* Li2SrSnSe4 in I-42m, (100) surface, 7.0 Å film: PBEsol+D3(BJ) calculated band-gap energy 2.3 eV
* monoclinic ordered Pt2Al1.5In1.5 in #8: r2SCAN meta-GGA N(E) within ~0.4 eV of EF 0.188 states/eV per atom, ΔH_mix relative to Pt2In3 (P-3m1) and Pt2Al3 (P-3m1) 39.46 meV atom⁻¹
* HgSbTeI in Cm, (010) surface, 8.5 Å film: DFT (PBEsol) CBM depth below vacuum 4.3 eV
* orthorhombic Ca2Pd3PtSi4 in #21, Al(Si) (site 3 of 3), 1 out of 12: DFT (PBEsol) substitutional energy 0.2 eV
* monoclinic Se8SnV2Zr in #5, atomically thin sheet, thickness of 2 layers: vdW-DF-cx electron work function 5.5 eV
* tetragonal CoPt in #141, (110) surface, film thickness 9.2 Å: HSE06 hybrid DFT (remark: doubtful: the cells may be in different spin or electronic states, so their differences needn't come from the stated change) N(E) within ~0.2 eV of EF 0.324 states/eV per atom, spin polarization near the Fermi level -31.66 %, largest on-site spin moment 2.378 μB
* orthorhombic AgN2NaO4 in #43, Va(O)× (3-fold site), 32-site supercell: DSH calculated maximum gap around the Fermi energy 4.560 eV, calculated HOMO-LUMO gap 4.560 eV, net spin magnetic moment per cell 2 μB, largest on-site spin moment 0.886 μB
* tetragonal Rh3W2Zn in #123: r²SCAN+SOC N(E) within ~0.2 eV of EF 0.517 states/eV per atom
* orthorhombic AsRu6Ti5 in #71: BEEF-vdW N(E) within ~0.4 eV of EF 0.555 states/eV per atom
* monoclinic HgSe3Zn2 in #9: DFT-LDA directionally averaged hole effective mass (harmonic mean) 0.096 m₀
* H2S2SeTh2, As(Se) in a sheet, 1 out of 4: r2SCAN meta-GGA valence band maximum below the vacuum level 7.1 eV
* BaSiO3 in P212121, Ge substituting for Si, 25% Ge: HSE06 hybrid DFT calculated maximum gap around the Fermi energy 5.918 eV, calculated HOMO-LUMO gap 5.918 eV
* triclinic Cu4S2SeTe in #1: SOGGA (remark: doubtful: it includes the strain energy of another functional's geometry) ΔH_mix relative to Cu2TeS (Cmc21) and Cu2SeS (Cmc21) -0.367 meV atom⁻¹
* hexagonal AlTaTi in #194: PBEsol+DMFT maximum PM-phase persistent d-shell moment 0.043 μB, largest unscreened (instantaneous) d-shell local moment 1.633 μB, quasiparticle mass enhancement 1/Z 1.075
* tetragonal Ag2BeSe4Si in #82, Zn(Ag) (site 1 of 2), 1 out of 10: DFT (PBEsol) calculated maximum gap around the Fermi energy 1.124 eV, calculated HOMO-LUMO gap 0.000 eV
* hexagonal BaGeNi2 in #194, As(Ge), 1 out of 8: HSE06 hybrid DFT substitutional energy -0.6 eV
* trigonal Br6HfLi2 in #162, atomically thin sheet, 1L: HSEsol valence band maximum below the vacuum level 8.1 eV
* monoclinic InIrO4 in #14: r²SCAN+SOC N(E) within ~0.4 eV of EF 0.441 states/eV per atom
* monoclinic CuS2Se3Y6 in #12, (010) surface, film thickness 5.9 Å: HSE06 hybrid DFT (remark: doubtful: it includes the strain energy of another functional's geometry) γ_surf 1.0 J/m^2
* tetragonal CeTe2 in #129, Va(Te)× (8-fold site), 24-site supercell: PBEsol+SOC (remark: doubtful) net spin magnetic moment per cell 5.113 μB
* Li2PbGeCl6 in R3, Ga substituting for Ge, 1 in 4: MACE-MPA-0 (machine-learned potential) substitutional energy 0.1 eV
* ZrSnS2Se2 in Cm, sheet, 2 layers: r2SCAN meta-GGA (remark: doubtful: the gap is so narrow that the bands may be crossed or inverted) calculated band-gap energy 0.1 eV
* Rb2OsF6 in P-3m1, neutral F interstitial, 27-atom cell, from the pure elements: r2SCAN meta-GGA (remark: doubtful: the cells may differ in a second way, such as a distortion that only some of them made, so their differences needn't come from the stated change) E_f -1.9 eV
* Ba3In2Ge2 in Immm: PET-OMat-S (machine-learned potential) E_form -0.5 eV per atom
* tetragonal CaGe2Rh2 in #129, Va(Rh)× (5-fold site), 30-site supercell: SG4 N(E) within ~0.4 eV of EF 0.450 states/eV per atom
* orthorhombic Hg3SeTe2 in #44, (010) surface, film thickness 20.3 Å: DFT (PBEsol) γ_surf 0.2 J/m^2
* Ag4Ca5Zn, film, in (101) orientation,, t_film ≈ 7 Å, surface ∥ parent {510}_cubic, outermost Ag → Cu: HSE06 hybrid DFT electron work function 3.2 eV
* orthorhombic GeIrTi in #62: DFT (PBEsol) atomic volume 15 Å3/atom
* cubic LaO12Ta4 in #229, La(i)×, 34-atom supercell, referenced to the pure elements: MACE-MPA-0 (machine-learned potential) E_f -9.8 eV
* tetragonal ordered MgS0.2Te0.8 in #119: DFT (PBEsol) electron effective mass m* 0.20 m₀
* rhombohedral Bi2S4Sr3Te2 in #166, Cs(Sr) (site 2 of 2), 1 out of 9: HSE06+D3(BJ) (remark: doubtful) net spin magnetic moment per cell 1 μB
* Hf2Ni4ZnIn, (10-10) film, about 7 Å thick, with Pt for the outermost Ni: DFT (PBEsol) average nearest-neighbor distance 2.520 angstrom, z_max − z_min of the atomic positions 7.566 angstrom, dNN between a substituted site and the rest of the film 2.519 angstrom